Calculations on cubic InCoZrMg [No. 216] (cell parameters taken from MgZrIrIn) with rev-vdW-DF2+SOC (remark: doubtful) yield a magnetic moment per atom of 0.00 μ_B/atom.
Calculations on tetragonal PtPdTm2As2 [No. 115] with DFT (PBEsol) yield a magnetic moment per atom of 0.55 μ_B/atom.
With SCAN+rVV10, we obtain for tetragonal CuPtO4 [No. 109] a magnetic moment per atom of 0.11 μ_B/atom.
With SCAN, we obtain for hexagonal NiCoCu6 [No. 187] a magnetic moment per atom of 0.27 μ_B/atom.
With hybrid DFT (HSE06), we obtain for orthorhombic ZrTb3As4 [No. 65] a magnetic moment per atom of 2.26 μ_B/atom.
Calculations on U2Ir2Sn [P4/mbm] with hybrid DFT (HSE06) yield a magnetic moment per atom of 0.84 μ_B/atom.
With DFT (r2SCAN), we obtain for orthorhombic Gd2B3C2 [No. 65] (+1.5% axial strain in the [001] direction) a magnetic moment per atom of 2.07 μ_B/atom.
With optPBE-vdW, we obtain for monoclinic Ir2CoSi4 [No. 12] (cell parameters taken from CoIr2Ge4) a magnetic moment per atom of 0.05 μ_B/atom.
With WC, we obtain for orthorhombic PbCo3 [No. 63] a magnetic moment per atom of 0.84 μ_B/atom.
With DFT (PBEsol), we obtain for trigonal In4Co6NiAu [No. 156] a magnetic moment per atom of 0.62 μ_B/atom.
Calculations on tetragonal Cu2PtMn [No. 123] (under an applied pressure of 2.5 GPa) with mTASK yield a magnetic moment per atom of 1.19 μ_B/atom.
With DFT (PBEsol), we obtain for monoclinic Rh2CaSrO6 [No. 12] a magnetic moment per atom of 0.14 μ_B/atom.
With AM05, we obtain for cubic SnTi3O [No. 221] a magnetic moment per atom of 0.35 μ_B/atom.
With PBEsol+SOC, we obtain for cubic Ti [No. 223] a magnetic moment per atom of 0.36 μ_B/atom.
With HISS, we obtain for orthorhombic ordered MnAl1.5Ga1.5 [No. 21] a magnetic moment per atom of 0.80 μ_B/atom.
Calculations on monoclinic C10H24N2NiO6 [No. 5] (under an applied pressure of 3 GPa) with optB86b-vdW+U yield a magnetic moment per atom of 0.05 μ_B/atom.
With vdW-DF-cx, we obtain for cubic CuRbCs2F6 [No. 225] a magnetic moment per atom of 0.20 μ_B/atom.
Calculations on tetragonal Pd4Fe [No. 87] (parallel spins) with AM05 yield a magnetic moment per atom of 0.88 μ_B/atom.
With TASK, we obtain for monoclinic Mn2Mg2S3Se [No. 8] (+2% axial strain in the [001] direction) a magnetic moment per atom of 0.00 μ_B/atom.
Calculations on hexagonal Pt2NiCo [No. 187] with DFT-LDA yield a magnetic moment per atom of 0.82 μ_B/atom.
With PBEsol+SOC, we obtain for hexagonal CrMnP2 [No. 194] (cell parameters taken from MnWP2) a magnetic moment per atom of 0.43 μ_B/atom.
Calculations on orthorhombic FeCa3N3 [No. 63] with DFT (r2SCAN) yield a magnetic moment per atom of 0.43 μ_B/atom.
With DFT-LDA, we obtain for MoSe2 [Pa-3] a magnetic moment per atom of 0.32 μ_B/atom.
Calculations on triclinic C6H8Cl6Cu2N4 [No. 2] (ε_biax = -0.8% in the (001) plane) with r2SCAN+D4 (remark: not the ground state) yield a magnetic moment per atom of 0.08 μ_B/atom.